With r²SCAN+D3(BJ), we obtain for Sn2TiSe4Te2 [C2/m] a DOS within ~0.2 eV of E_F of 0.316 states/eV per atom.